Computed values

Crystal	Case	Functional	Result
the second intermediate in the aqueous cleavage of the Ge-Cl bond of Ge(OH)3-Cl by OH⁻	3 further explicit waters, etchant at 1 mol/L, associative path; at this point: adduct	ωB97M-V/SMD//B3LYP-D4	Ge-Cl WBO (bond to leaving group) 0.59; net atomic charge of the germanium centre from intrinsic atomic orbitals 1.60 e; partial charge on the leaving chlorine from intrinsic atomic orbital analysis -0.53 e
second transition state in the aqueous cleavage of the Ge-Cl bond of Ge(OH)3-Cl by HF2⁻	3 further explicit waters, etchant at 1 mol/L, associative path; at this point: Ge-Cl breaks	ωB97M-V/SMD//B3LYP-D4	Ge-Cl WBO (bond to leaving group) 0.19; net atomic charge of the germanium centre from intrinsic atomic orbitals 1.77 e; partial charge on the leaving chlorine from intrinsic atomic orbital analysis -0.74 e
first transition state in the aqueous cleavage of the Ge-Cl bond of Ge(OH)3-Cl by OH⁻	3 further explicit waters, etchant at 1 mol/L, associative path; at this point: Ge-O forms	ωB97M-V/SMD//B3LYP-D4	Ge-Cl WBO (bond to leaving group) 0.69; net atomic charge of the germanium centre from intrinsic atomic orbitals 1.55 e; partial charge on the leaving chlorine from intrinsic atomic orbital analysis -0.47 e; forming-bond Ge–O Wiberg index 0.14
second transition state in the aqueous cleavage of the Ge-Cl bond of Ge(OH)3-Cl by H3PO4	3 further explicit waters, etchant at 1 mol/L, associative path; at this point: H transfer	ωB97M-V/SMD//B3LYP-D4	Ge-Cl WBO (bond to leaving group) 0.56; net atomic charge of the germanium centre from intrinsic atomic orbitals 1.64 e; partial charge on the leaving chlorine from intrinsic atomic orbital analysis -0.51 e
second transition state in the aqueous cleavage of the Ge-Cl bond of Ge(OH)3-Cl by OH⁻	3 further explicit waters, etchant at 1 mol/L, associative path; at this point: H transfer	ωB97M-V/SMD//B3LYP-D4	Ge-Cl WBO (bond to leaving group) 0.56; net atomic charge of the germanium centre from intrinsic atomic orbitals 1.58 e; partial charge on the leaving chlorine from intrinsic atomic orbital analysis -0.56 e
the first transition state in the aqueous cleavage of the Ge-Cl bond of Ge(OH)3-Cl by F⁻	3 further explicit waters, etchant at 1 mol/L, associative path; at this point: Ge-F forms	ωB97M-V/SMD//B3LYP-D4	Ge-Cl WBO (bond to leaving group) 0.76; net atomic charge of the germanium centre from intrinsic atomic orbitals 1.60 e; partial charge on the leaving chlorine from intrinsic atomic orbital analysis -0.42 e; forming-bond Ge–F Wiberg index 0.14